## Pd-Pt-Cu compound Pd2Pt4Cu3 (#156)
r²SCAN results
ρλ product along the least favorable axis: 14.7 ×10⁻¹⁶ Ω m²

## Mg2Pt5Au (Pbam)
r²SCAN results
mean net atomic charge of Mg from Bader analysis: 1.66 e
mean net atomic charge of Pt from Bader analysis: -0.57 e
mean net atomic charge of Au from Bader analysis: -0.47 e